Crystal  Theory  Calculated band gap [eV]
beta-ThNa₂F₆  r2SCAN+rVV10  7.4